Computed values

| Formula | Space group | Case | Method | Remark | Result | experiment |
|---|---|---|---|---|---|---|
| monoclinic BiSeI | P21/m | sheet, 1 layer | HSE12 | - | ionization potential (IP) 6.72 eV | BiSeI (Pnma): ionisation energy 6.3 eV (approximate, BiOI contamination on sample surface) |
| trigonal Ag3Li2Lu | P-3m1 | - | GGA-PBEsol | - | E_form -0.18 eV atom⁻¹ | - |
| monoclinic Co6Ti5Sc | C2/m | Hf-on-Ti substitution (site 2 of 3), 1 in 10 | r²SCAN | - | density of states within about 0.4 eV of the Fermi energy 0.522 states/eV per atom; spin polarisation of the electronic states near the Fermi level 60.34 %; maximum spin magnetic moment on a single atom 1.393 μ_B | - |
| hexagonal Mg3Ba | P63/mmc | (10-11) surface, 8.2 Å film | r2SCAN+rVV10 | - | work function φ 2.97 eV | - |
| orthorhombic Zn2MgO3 | Pmn21 | neutral antisite Zn on the Mg sublattice, 48-atom cell, from the pure elements | mBEEF | doubtful: it includes the strain energy of another functional's geometry | defect formation enthalpy ΔHf 2.59 eV | - |
| cubic AlCoMn2 | F-43m | vanadium-on-Mn substitution (next to 4 Co and 4 Mn), 1 in 16 | vdW-DF2 | doubtful | calculated E_gap (HOMO-LUMO) 0.000 eV | - |
| Al2MgO4 spinel | - | - | GGA-PBEsol | - | vL (polycrystal) 9.543 km/s; polycrystalline shear wave velocity 5.266 km/s; Debye temperature ΘD from the average sound velocity 824.6 K | longitudinal speed of sound 9.76 km/s (spinel, single crystal, 298 K, Hill average from single-crystal elastic constants), transverse speed of sound 5.65 km/s (spinel), Debye temperature 862 K (300 K, from elastic constants) |
| PtAuCuIn | I-4m2 | - | r²SCAN | - | volume 16.1 Å3/atom | - |
| CaRuPtSi2 | I-4m2 | - | r2SCAN+SOC | - | density of states within about 0.4 eV of the Fermi energy 0.321 states/eV per atom | - |
| BaMnF4 | Cmc21 | - | HSE | not the ground state; doubtful: two programs disagree under PBEsol | calculated Eg 4.33 eV | - |
| CdSn7O8 | Pmm2 | sheet, 2 layers | LDA | doubtful | E_vac − E_CBM 4.27 eV | - |
| tetragonal In2Mg2Co | P4/mmm | - | HSE | - | calculated Eg 0.00 eV | - |
| tetragonal SnVO4 | I41md | (100) surface, 9.8 Å film | r2SCAN+D3(BJ)-ATM | - | work function φ 5.27 eV | - |
| tetragonal CuRh4 | I4/m | (110) surface, 8.4 Å film | r2SCAN+SOC | - | density of states within about 0.2 eV of the Fermi energy 1.510 states/eV per atom | - |
| CaRuGa2 | R-3m | - | GGA-PBEsol | - | minimum optical phonon frequency ω_min at the Γ point (imaginary modes negative) 107.5 cm-1 | - |
| VPd12 | Im-3 | Zn substituting for Pd, 1 in 24 | r2SCAN+SOC | - | ΔE_sub -1.22 eV | - |
| tetragonal AuNi2MgN | P4/mmm | Cd-on-Mg substitution, 1 in 6 | r²SCAN | - | density of states within about 0.4 eV of the Fermi energy 0.613 states/eV per atom | - |
| triclinic ordered Cd0.2Mg0.6Zn0.2O | P1 | - | HSE | - | energy at which optical absorption first reaches 10 per micrometre 4.126 eV; 589 nm reflectivity 8.225 %; refractive index at 589 nm 1.804; extinction coefficient at 589 nm 0.000; refractive index at 193 nm 1.835; extinction coefficient at 193 nm 0.391 | - |
| hexagonal PbMgSSe | P-6m2 | (11-20) surface, 9.9 Å film | r²SCAN | - | E_vac − E_CBM 3.93 eV | - |
| Hf2SnGeO8 | Cmm2 | Ga substituting for Sn, 1 in 4 | PET-OMAD-S (machine-learned potential) | - | ΔE_sub 0.70 eV | - |
| filled beta-Mn-type Pd2Mo3N | - | S-on-N substitution, 1 in 4 | r²SCAN | - | ΔE_sub 1.07 eV | - |
| monoclinic BiAs3S6 | P21/m | - | rVV10 | - | mh* (harmonic average over directions) 0.890 m_0 | - |
| VMo | Fd-3m | (110) surface, 4.3 Å film | r²SCAN | - | average distance from each atom to its closest neighbor 2.452 angstrom; distance between the top and bottom atomic planes of the slab 2.035 angstrom; minimum atomic pair distance r_min 2.428 angstrom | - |
| hexagonal Al3MnY3SiGe | P-6 | - | LDA | - | volume 18.3 Å3/atom | - |
| monoclinic Ag3CaSrBaO6 | Cm | - | GGA-PBEsol | - | volume 14.8 Å3/atom | - |
| monoclinic LiPtCa2 | Cm | - | GGA-PBEsol | - | density of states within about 0.4 eV of the Fermi energy 0.542 states/eV per atom | - |
| rhombohedral HfBaAs2 | R-3m | - | GGA-PBEsol | - | C13 52.34 GPa; C33 133.1 GPa; C44 58.00 GPa; νH 0.260; vL (polycrystal) 4.042 km/s; polycrystalline shear wave velocity 2.303 km/s | - |
| tetragonal Al2Ir2Fe2MnTi | P-4m2 | neutral antisite Ir on the Fe sublattice, 32-atom cell, from the pure elements | r²SCAN | doubtful | defect formation enthalpy ΔHf -1.41 eV | - |
| tetragonal Ti2CoSi2 | P4/mbm | (100) surface, 5.9 Å film | HSE | doubtful: it includes the strain energy of another functional's geometry | surface energy per unit area 2.60 J/m² | - |
| tetragonal NiPtFe2 | I4/mmm | (100) surface, 5.5 Å film | r2SCAN+rVV10 | - | net magnetic moment μ 1.87 μB per atom | - |
| orthorhombic ordered Cd0.2Hg0.4Zn0.4Se | Imm2 | - | HSE | - | volume 26.7 Å3/atom | - |
| tetragonal Ga3NiRh2 | P4/mmm | - | GGA-PBEsol | - | density of states within about 0.2 eV of the Fermi energy 0.505 states/eV per atom; modulus of rigidity (Hill average) 45.42 GPa; Hill Young's modulus EH 126.5 GPa; C11 241.9 GPa; C12 150.4 GPa; C13 190.9 GPa | - |